DFT results

ZnInPTe in R3m by MACE-MPA-0+D3(BJ) (machine-learned potential) -> elastic tensor component C44 17.03 GPa, VRH Poisson's ratio 0.344, v_L (polycrystal) 4.186 km/s, polycrystalline transverse sound velocity 2.042 km/s, Debye temperature from elastic constants 227.7 K
Sc3Sn in Pm-3m, cubic by vdW-DF2 -> elastic tensor component C44 30.07 GPa, VRH Poisson's ratio 0.317, v_L (polycrystal) 4.616 km/s, polycrystalline transverse sound velocity 2.388 km/s, Debye temperature from elastic constants 276.6 K
HfV4C5 in R-3m, rhombohedral by SevenNet-l3i5 (machine-learned potential) -> elastic tensor component C44 196.8 GPa, VRH Poisson's ratio 0.277, v_L (polycrystal) 8.066 km/s, polycrystalline transverse sound velocity 4.478 km/s, Debye temperature from elastic constants 697.0 K
Ba2MgAg3Sn4 in P-4m2, tetragonal by PET-OMat-S (machine-learned potential) -> elastic tensor component C44 22.14 GPa, VRH Poisson's ratio 0.320, v_L (polycrystal) 3.317 km/s, polycrystalline transverse sound velocity 1.706 km/s, Debye temperature from elastic constants 187.3 K
Co5Al4Si in P4/mmm, tetragonal by PET-OMat-S (machine-learned potential) -> elastic tensor component C44 129.8 GPa, VRH Poisson's ratio 0.293, v_L (polycrystal) 6.894 km/s, polycrystalline transverse sound velocity 3.730 km/s, Debye temperature from elastic constants 550.4 K
CsGeSb in P6_3mc, hexagonal, with the lattice vectors of CsSnSb by MACE-MPA-0 (machine-learned potential) -> elastic tensor component C44 7.70 GPa, VRH Poisson's ratio 0.070, v_L (polycrystal) 2.028 km/s, polycrystalline transverse sound velocity 1.379 km/s, Debye temperature from elastic constants 129.1 K
YCuZnGe2 in I4mm, tetragonal by PET-OMat-S (machine-learned potential) -> elastic tensor component C44 29.49 GPa, VRH Poisson's ratio 0.380
SbAlF6 in R-3, rhombohedral by PET-OMat-S (machine-learned potential) -> elastic tensor component C44 35.84 GPa, VRH Poisson's ratio 0.057, v_L (polycrystal) 3.679 km/s, polycrystalline transverse sound velocity 2.521 km/s, Debye temperature from elastic constants 331.3 K
CoPt2Cu2 in P-3m1, trigonal by EAM (force field) -> elastic tensor component C44 46.09 GPa, VRH Poisson's ratio 0.368, v_L (polycrystal) 3.928 km/s, polycrystalline transverse sound velocity 1.796 km/s, Debye temperature from elastic constants 259.3 K
Zr6VCrMn8 in I4/mmm by PET-OMat-S (machine-learned potential) -> elastic tensor component C44 34.92 GPa, VRH Poisson's ratio 0.290, v_L (polycrystal) 4.728 km/s, polycrystalline transverse sound velocity 2.571 km/s, Debye temperature from elastic constants 344.3 K
ZrIrCo4 in F-43m by r2SCAN -> elastic tensor component C44 83.28 GPa, largest atomic spin magnetic moment 1.866 μ_B, orbital magnetic moment of the most magnetic element 0.066 μ_B, VRH Poisson's ratio 0.332, v_L (polycrystal) 5.399 km/s, polycrystalline transverse sound velocity 2.707 km/s
ordered Ca2PBr0.5I0.5 in R-3m, rhombohedral by PET-MAD-S 1.6 (machine-learned potential) -> elastic tensor component C44 21.45 GPa, VRH Poisson's ratio 0.246, v_L (polycrystal) 4.592 km/s, polycrystalline transverse sound velocity 2.664 km/s, Debye temperature from elastic constants 288.1 K
VAu7 in I4/mmm by SevenNet-l3i5 (machine-learned potential) -> elastic tensor component C44 19.51 GPa, VRH Poisson's ratio 0.436, v_L (polycrystal) 3.076 km/s, polycrystalline transverse sound velocity 1.038 km/s, Debye temperature from elastic constants 135.0 K
SrCa3Po4 in Pm-3m by vdW-DF-C09 -> elastic tensor component C44 15.36 GPa, VRH Poisson's ratio 0.245, v_L (polycrystal) 3.302 km/s, polycrystalline transverse sound velocity 1.919 km/s, Debye temperature from elastic constants 193.8 K
K2NaBi in P63/mmc by PET-MAD-S 1.6 (machine-learned potential) -> elastic tensor component C44 8.48 GPa, VRH Poisson's ratio 0.185, v_L (polycrystal) 2.817 km/s, polycrystalline transverse sound velocity 1.752 km/s, Debye temperature from elastic constants 168.3 K
ordered ZnSe0.2Te0.8 in I-4m2, tetragonal by Stillinger-Weber (force field) -> elastic tensor component C44 27.59 GPa, VRH Poisson's ratio 0.324, v_L (polycrystal) 4.034 km/s, polycrystalline transverse sound velocity 2.059 km/s, Debye temperature from elastic constants 228.4 K